According to PBE0-D3(BJ)//ωB97X-D3(BJ), the gas-phase ligand exchange HfH2I2 + AlH3 → HfH3I + AlH2I (remark: not checked against measurements) has a ΔH<sub>r</sub>(T = 298 K) of 50.5 kJ/mol.
At the PBE0-D3(BJ)//ωB97X-D3(BJ) level, the gas-phase formation of GaH<sub>2</sub>F and AlH<sub>2</sub>F from GaHF<sub>2</sub> and AlH<sub>3</sub> via ligand exchange (remark: not checked against measurements) shows a ΔH<sub>r</sub>(T = 298 K) of -98.2 kJ/mol.